First-principles data

With r²SCAN-D4//ωB97X-D3(BJ), we obtain for the DEA reaction of an isolated Nb(NH₂) molecule yielding Nb⁻ and neutral NH₂ (remark: not checked against measurements; an atom's spin-orbit lowering may be too small) a 0 K thermochemical threshold energy of 3.29 eV.

With rev-vdW-DF2 with HSE06 band edges, we obtain for Sn on the Se site in 2H-tungsten(IV) selenide (space group P6₃/mmc) (chemical potentials referenced to the elemental phases) (remark: not checked against measurements) a formation energy with the Fermi level at midgap of 2.95 eV and a most stable charge state with the Fermi level at midgap of -1 e.

Calculations on the formation of Ta(HF)(NH)F₃* from Ta(NH₂)F₄* on the N-terminated (101̄1) facet of ε-phase TaN with harmonic transition-state theory on r²SCAN+rVV10//rev-vdW-DF2 (remark: the same calculation in rev-vdW-DF2 missed its lab check on barriers) yield a decadic logarithm of the forward rate coefficient in s⁻¹ at 200 °C of -3.4, a decadic logarithm of the forward rate coefficient in s⁻¹ at 300 °C of -0.4, a decadic logarithm of the forward rate coefficient in s⁻¹ at 400 °C of 1.7 and a log10 kb(300 °C) in s⁻¹, backward reaction of 6.4.

Calculations on an O atom (bonded to 1 In, 1 Ga and 1 Zn; 3.73 Å from the defect) at an O vacancy holding one H (charge +1; as H on metal; the missing O was bonded to 3 In and 1 Ga; nearest metals Ga at 1.9 Å, In at 2.3 Å, In at 2.4 Å, In at 2.5 Å and In at 3.0 Å) in InGaZnO₄ (amorphous, low density, 5.53 g/cm³) with r²SCAN (remark: not checked against measurements; a learned potential made the glass; without the cell's charged background, about 0.2 eV higher per unit of positive charge; with the core hole its sign may differ) yield a ΔEB(O 1s, initial state) with respect to the pristine-film O average of -0.01 eV and an initial-state O 1s core-level binding energy shift relative to the same atom in the defect-free structure of 0.12 eV.

With r²SCAN with HSE06 band edges, we obtain for substitutional W in germanium-I (under the most favourable growth conditions for the dopant, Δμ_W = 0 eV and Δμ_Ge = 0 eV relative to the elemental phases) (remark: an unsure finite-size correction; not checked against measurements) a formation energy E_f of the defect with charge 0 for a Fermi level at the top of the valence band of 3.43 eV, a formation energy E_f of the defect with charge -1 for a Fermi level at the top of the valence band of 4.09 eV and a formation energy with the Fermi level at midgap of 3.43 eV.

Calculations on B on the Si site paired with K in an interstitial position in quartz (silicon dioxide) (space group P3₂21) (charge 0, C1 symmetry, local vibrational mode: the highest of 2, in a phonon gap) with PBEsol at r²SCAN's lattice (remark: its lab check passed, but had no case like this; the structure may be metastable in r2SCAN) yield a harmonic vibrational wavenumber of 950 1/cm.

With r²SCAN with HSE06 band edges, we obtain for C on the O site in α-gallia (space group R3̄c) (under the most favourable growth conditions for the dopant, Δμ_C = 0 eV and Δμ_O = -3.34 eV relative to the elemental phases) (remark: not checked against measurements) a formation energy E_f of the defect with charge +3 for a Fermi level at the top of the valence band of -3.21 eV, a formation energy E_f of the defect with charge +2 for a Fermi level at the top of the valence band of -0.76 eV, a formation energy E_f of the defect with charge +1 for a Fermi level at the top of the valence band of 2.05 eV, a formation energy E_f of the defect with charge 0 for a Fermi level at the top of the valence band of 4.72 eV, a formation energy E_f of the defect with charge -1 for a Fermi level at the top of the valence band of 7.54 eV and a formation energy E_f of the defect with charge -2 for a Fermi level at the top of the valence band of 11.53 eV.

With r²SCAN, we obtain for hydrogen interstitial defect in a-Ga-Zn-O, Ga/Zn = 1/5 (150-atom supercell, sample 5) (remark: a learned potential made the glass; not checked against measurements; the RPA puts such levels lower in energy) a conduction band minimum minus the (+1/-1) transition level from the lowest formation energy over sites in each charge state (only the hydride included for -1) of -0.87 eV.

With rev-vdW-DF2, we obtain for the band of the antisymmetric deformation of CH3 bonded to N (the lower in wavenumber of 2 such; 2 modes per cell) at the reacting site after the step Hf(NMe2)4 → Hf(NMe2)3* + NMe2* on Ru(0001) (clean) (1.0 nm² per periodic cell) (remark: not checked against measurements; the product may have lower forms) an IR intensity per cell with the field normal to the surface of 0.6 km/mol.

Calculations on NiAl (nickel monoaluminide) (space group Pm3̄m) ((110) biaxial tension, equal in-plane strains, zero out-of-plane normal stress) with r²SCAN yield a minimum Ni–Al distance at maximum stress among atoms that are neighbors in the unstrained crystal of 2.44 angstrom and a maximum Ni–Al bond length at peak stress (bonds as defined in the unstrained crystal) of 2.77 angstrom.

With CCSD(T) with measured sublimation enthalpies and rev-vdW-DF2's formation energy of the solid, we obtain for the reaction TiI₄(gas) + 2 Si₂H₆(gas) ⟶ TiSi₂(solid) + 2 SiI₂(gas) + 6 H₂(gas) a reaction enthalpy at 298 K of 1.75 eV.

With scalar-relativistic ωB97M-V, we obtain for a pair of neutral H and Re atoms in vacuum (lowest electronic state found, relative to the separated-atom limit) (remark: not checked against measurements; lacks spin-orbit coupling, which matters here) an E_int at R = 1 Å of 7.525 eV, an E_int at R = 1.1 Å of 3.443 eV, an E_int at R = 1.2 Å of 0.890 eV, an E_int at R = 1.3 Å of -0.665 eV and an E_int at R = 1.4 Å of -1.556 eV.

With r²SCAN+rVV10, we obtain for wurtzite-type GaN with yttrium substituted on 8.33% of the cation sites ((0001) layer biaxially strained by 0%, one Ga₄₄Y₄N₄₈ quasirandom cell, no configurational averaging) (remark: not checked against measurements) an a lattice parameter of 3.232 angstrom and a unit-cell parameter c of 5.211 angstrom.

Calculations on an O atom (neighbours Ga at 1.81 Å (which has 4 O), Zn at 1.88 Å (4 O), Zn at 1.91 Å (4 O); 2.96 Å from the defect) at an O vacancy (charge +2; the missing O was bonded to 1 Ga and 3 Zn; nearest metals Zn at 2.0 Å, Zn at 2.5 Å, Zn at 2.7 Å, Ga at 2.8 Å and Ga at 3.1 Å) in amorphous In-Ga-Zn-O (In:Ga:Zn = 1:3:6) (broadening of 1 eV, energy axis shifted so the ZnO peak matches experiment) with LAK with a full core hole on r²SCAN geometries (remark: not checked against measurements; a learned potential made the glass; includes a lasting rearrangement of the glass) yield a cross section at the 1st of 3 maxima in the O K-edge NEXAFS spectrum of 0.90 Mb, an O K-edge absorption cross section at the 2nd of 3 peaks of 0.76 Mb and an oxygen K-edge X-ray absorption cross section at peak 3 of 3 of 0.51 Mb.

With optB88-vdW//rev-vdW-DF2, we obtain for Mo(N(CH3)2)2 adsorbed on Mo/N-terminated β-Mo2N(001) (remark: the same calculation in rev-vdW-DF2 missed its lab check) a formation energy ΔEf with respect to solid molybdenum and gaseous CH₄, NH₃ and H₂ of 1.87 eV.

Calculations on interstitial N in HfO2 (space group Pca21) with r²SCAN (remark: the spin is unsure; a lower state may be missing) yield a local magnetic moment on the N atom in charge state +2, within its PAW sphere of 0.43 Bohr magnetons and a local magnetic moment on the N atom in charge state 0, within its PAW sphere of 0.45 Bohr magnetons.

Calculations on the reaction CH3N(CH)CHCHNCH3* → CH3NCHCH* + CH3NCH* on Co/Si-terminated CoSi(100) with harmonic transition-state theory on r²SCAN+rVV10//rev-vdW-DF2 (remark: the same calculation in rev-vdW-DF2 missed its lab check on barriers; the slab's lower magnetic state isn't used) yield a decadic logarithm of the forward rate coefficient in s⁻¹ at 200 °C of 1.4, a decadic logarithm of the forward rate coefficient in s⁻¹ at 300 °C of 3.4, a decadic logarithm of the forward rate coefficient in s⁻¹ at 400 °C of 4.8 and a log10 of the reverse rate constant in s⁻¹ at 300 °C, per site at unit coverages of -0.2.

With B2GP-PLYP-D3(BJ)//ωB97X-D3(BJ), we obtain for the dissociation of InI₃ into InI₂ and I in the gas phase (remark: not checked against measurements) a bond dissociation energy (BDE) at 0 K of 2.56 eV.

With r²SCAN+rVV10, we obtain for one NH3 molecule in glassy Si₄O₅N₂ (at rest in the deepest energy well of a single cell, centered 2.17 Å from the closest atom of the undisturbed matrix, with a closest contact of 1.98 Å between N and Si) (remark: a learned potential made the glass) a total Bader charge of the molecule of 0.05 e, a longest molecular bond length of 1.028 angstrom, a max. glass-atom displacement of 0.32 angstrom and a distortion energy of the glass matrix of 1.23 eV.

Calculations on the gas-phase dissociative electron attachment e⁻ + RuH(CO)4 → RuH(CO)3⁻ + CO with PBE0-D3(BJ)//ωB97X-D3(BJ) (remark: not checked against measurements) yield a 0 K thermochemical threshold energy of -0.67 eV.

With PBE0-D3(BJ)/SMD//B3LYP-D4, we obtain for aqueous-phase oxidation of the germanium–hydrogen bond of Ge(GeH₃)₂F-H, a cluster representing germanium, by peroxyacetic acid (3 additional explicit water molecules, 1 M etchant, stepwise oxidation) (remark: this method missed its lab check; the change with temperature is unreliable; B3LYP-D4 and ωB97M-V disagree, so the saddle may be misplaced; ωB97M-V's barriers for Ge and SiGe are far above those from measured etch rates) a common logarithm of the transition-state theory (TST) rate per bond per second in 1 molar etchant at 80 °C of -3.2.

Calculations on the initial uptake of GeH4 with no inhibitor on bare Si(100), with buckled dimers (p(2×2)) versus methylated amorphous SiO2 (a model of SiOCH), with 2.8 Si-CH3 and 1.4 OH per nm² (10 Pa precursor partial pressure) with transition-state theory on rev-vdW-DF2//r²SCAN+rVV10 (no better than guessing on published processes) (remark: this method missed its lab check on sticking probabilities; first steps on ideal surfaces, not a film's selectivity; one patch of a glass that a learned potential made; the slab may have a lower form; this approach missed its lab check on selectivity; uptake on bare Si may be too low) yield a log10 R_uptake(bare Si) − log10 R_uptake(SiOCH) at 400 °C of 12.3, a log10 R_uptake(bare Si) − log10 R_uptake(SiOCH) at 500 °C of 10.6 and a log10 R_uptake(bare Si) − log10 R_uptake(SiOCH) at 600 °C of 8.5.

With PBEsol on r²SCAN+rVV10 geometries, we obtain for a shorted thin-film capacitor of wurtzite-structured Ga₀.₆₇Sc₀.₃₃N(0001) with Ta-terminated TaN(111) as top and bottom electrodes (8 cation monolayers, zigzag-chain minority-cation order, rs-TaN epitaxially strained to the film, single-domain state) (remark: not checked against measurements; the electrode is strained by up to 6.5%; an interface reacted) an internal electric field along the film normal (positive along the polarization) of -3.8 MV/cm.

With a collision-limit estimate on r²SCAN-D4//PBE0-D3(BJ), we obtain for the gas-phase reaction SiCl2(NH2)2 → SiCl2(NH2) + NH2 (remark: not checked against measurements) an upper limit of log10 k∞ (k∞ in s⁻¹) at 200 °C of -29.0, an upper limit of log10 k∞ (k∞ in s⁻¹) at 300 °C of -20.7 and an upper limit of log10 k∞ (k∞ in s⁻¹) at 400 °C of -14.8.